DFT results

MS1 run on LuTaO4 (space group C2/m) finished: computed Eg = 4.17 eV
HSE12s+SOC run on NbWMo4(010) surface (space group Cmm2), 6.7 Å film finished: N(E) within ~0.2 eV of EF = 0.680 states/eV per atom
PBEsol run on InGa2Al5N8 (space group Pmm2), neutral Al vacancy (site 4 of 4), 32-atom cell, from the pure elements finished: formation energy E_f = 7.19 eV
HISS run on MgLaRhSi2 (space group I-4m2), (100) surface, 10.3 Å film finished: N(E) within ~0.2 eV of EF = 0.438 states/eV per atom
HSE06+D3 run on HfSnS4 (space group P2_1/m), nanosheet, 2 layers finished: energy of cleavage = 0.23 J/m²
r2SCAN run on M'-type dysprosium tantalate(010) surface, 5.4 Å film (remark: not the ground state) finished: largest local spin magnetic moment μ_spin = 4.884 μB
rev-vdW-DF2 run on Nb4AlC2As (space group P-6m2), neutral As-on-Nb antisite (site 2 of 2), 32-atom cell, from the pure elements (remark: doubtful: it includes the strain energy of another functional's geometry) finished: formation energy E_f = 4.08 eV
r2SCAN run on Ti2CAs (space group R-3m) finished: N(E) within ~0.4 eV of EF = 0.541 states/eV per atom
TASK run on TiGeO4(100) surface (space group C2/m), 14.0 Å film finished: CBM depth below vacuum = 3.58 eV
r2SCAN run on GeRhTe3, neutral Rh vacancy in a sheet, 30-atom cell (remark: doubtful: a missing or small moment may come from starting with too little spin, or none) finished: work function Φ = 5.13 eV
PET-OMat-S (machine-learned potential) run on Ir2RhAl8(001) surface (space group Immm), 5.7 Å film finished: surface formation energy = 1.69 J/m²
LDA run on Nb3Se (space group Pm-3n) finished: N(E) within ~0.4 eV of EF = 0.577 states/eV per atom
PBEsol run on Co3Ag3Cu(11-20) surface (space group R3m), 5.3 Å film finished: N(E) within ~0.2 eV of EF = 0.822 states/eV per atom, spin polarisation near the Fermi level = -54.38 %, largest local spin magnetic moment μ_spin = 1.862 μB
HSE12s run on Au2GeBi2(100) surface (space group P-1), 7.9 Å film finished: computed Eg = 0.00 eV
PBEsol run on α-Li2IrO3 (space group C2/m) finished: atomic volume = 8.9 A^3/atom
r2SCAN run on Co7IrGe8 (space group R3) finished: formation energy per atom = -0.07 eV/atom